At the optB88-vdW//rev-vdW-DF2 level, dissociation of adsorbed SiF₄ into SiF₃* and F* on Si-terminated t-MoSi₂(112) (tetragonal) (remark: not checked against measurements) shows a surface reaction energy ΔE, each adsorbate in its own cell of -0.98 eV.
According to HSE06 (relaxed in HSE06) + transition-state theory with r²SCAN prefactors, interstitial H in amorphous In-Ga oxide (In:Ga = 1:1) (180-atom sample no. 7) (remark: a learned potential made the glass; the activation energy is too high, to judge by measurements) has an activation energy for defect diffusion (charge +1, 100–400 °C) of 1.64 eV and a log10 of the Arrhenius prefactor of the diffusivity in cm²/s for charge +1 between 100 and 400 °C of -0.8.
According to DFT (r2SCAN), monoclinic (P21/c) ZrO2 with Sc on 6.25% of the cation sites and compensating vacancies on 1.56% of the O sites (stress-free, one quasi-random Zr30Sc2O63 cell) has an average clamped static dielectric constant of 19.7, a smallest principal component of the clamped static dielectric tensor of 16.7, an intermediate principal value of the clamped static dielectric tensor of 20.6 and a maximum principal static dielectric constant, strain-clamped of 21.9.
According to PBE0-D3(BJ)/SMD//B3LYP-D4 with 12 explicit outer waters, the displacement of 2 H₂O from [Ni(H₂O)₆]²⁺(aq) by C₂H₄NO₂⁻(aq) to form [Ni(C₂H₄NO₂)(H₂O)₄]⁺(aq) (ligand, in any protonation state: acetohydroxamate) (remark: the same calculation in ωB97M-V/SMD missed its lab check; the method's mean absolute error on like measurements is 2.2 log units) has a log10 of the complex formation constant at 25 °C of 10.0.